{"formula": "Al3Hf", "sg": "I4/mmm, no. 139", "case": "D0_22 structure", "xc": "DFT-r2SCAN", "remark": "not checked against measurements", "Schottky defect formation energy per formula unit, non-interacting defects [eV]": 8.65, "antisite pair formation energy (non-interacting defects) [eV]": 3.28, "formation energy of an Al Frenkel pair (isolated vacancy and interstitial) [eV]": 3.11, "formation energy of an Hf Frenkel pair (isolated vacancy and interstitial) [eV]": 5.72}